hexagonal Cr4ZnC2P (space group P-6m2), Al-on-Zn substitution, site fraction 1/4 by GGA-PBEsol => DOS within ~0.4 eV of E_F 0.897 states/eV per atom, electron spin polarization in an energy window around E_F 0.78 %, total magnetization of the cell 0.233 μB, maximum spin magnetic moment on a single atom 0.183 μB
hexagonal Y5Sb3 (space group P6_3/mcm), As-on-Sb substitution, site fraction 1/12 by GGA-PBEsol => DOS within ~0.4 eV of E_F 0.771 states/eV per atom
monoclinic Sn2Ge3 (space group C2) by GGA-PBEsol => DOS within ~0.4 eV of E_F 0.064 states/eV per atom
tetragonal EuRu2Si2 (space group I4/mmm) by v2-sregTM => DOS within ~0.4 eV of E_F 1.471 states/eV per atom, electron spin polarization in an energy window around E_F 68.56 %, maximum spin magnetic moment on a single atom 6.367 μB
trigonal Pt5Cu7 (space group P3m1), Ga-on-Pt substitution (site 2 of 5), 20% Ga substitution by HSE12s => DOS within ~0.4 eV of E_F 0.309 states/eV per atom
tetragonal NbNi2Al (space group P4/mmm) by SG4 => DOS within ~0.4 eV of E_F 0.684 states/eV per atom
trigonal Hf2TaSnS8 (space group P3m1), neutral antisite Sn on the Hf sublattice (site 1 of 2), 48-atom host supercell by r2SCAN+D3(BJ) (remark: doubtful: the average over energy may be far from the value at the Fermi level itself, and can even change the other way) => DOS within ~0.4 eV of E_F 0.175 states/eV per atom
tetragonal Zr2RhPt3Si4 (space group P-4m2), neutral Rh-site vacancy, 40-atom host supercell by r²SCAN => DOS within ~0.4 eV of E_F 0.269 states/eV per atom
trigonal Y3PdAg2 (space group P-3m1), Pt-on-Pd substitution, site fraction 1/6 by optPBE-vdW => DOS within ~0.4 eV of E_F 0.731 states/eV per atom
delta′-NbN (space group P63/mmc) by r2SCAN+D3(BJ)+SOC => DOS within ~0.4 eV of E_F 0.187 states/eV per atom
trigonal RuCo2Ni (space group P3m1) by GGA-PBEsol => DOS within ~0.4 eV of E_F 1.217 states/eV per atom, electron spin polarization in an energy window around E_F -20.97 %, maximum spin magnetic moment on a single atom 1.694 μB
rhombohedral Y8BTe4S3 (space group R-3m), neutral Te-site vacancy (site 1 of 2), 32-atom host supercell by r²SCAN => DOS within ~0.4 eV of E_F 0.387 states/eV per atom
monoclinic W3MoGe2Si6 (space group C2/m), As-on-Si substitution (next to 3 Mo, 5 Si and 2 W), site fraction 1/18 by r²SCAN => DOS within ~0.4 eV of E_F 0.150 states/eV per atom
MnFeCo2Ni4 (space group P-4m2), Cu substituting for Mn, 1 in 4 by GGA-PBEsol => DOS within ~0.4 eV of E_F 1.140 states/eV per atom, electron spin polarization in an energy window around E_F -16.36 %, total magnetization of the cell 39.91 μB, maximum spin magnetic moment on a single atom 2.810 μB
trigonal Pt5S4Se5Te (space group P3m1), neutral antisite Se on the S sublattice (site 2 of 4), 45-atom host supercell by r2SCAN+D3(BJ) => DOS within ~0.4 eV of E_F 0.236 states/eV per atom
Pd3Ni3GeSi2 (space group P31m), Sb substituting for Si, 1 in 6 by HSE => DOS within ~0.4 eV of E_F 0.168 states/eV per atom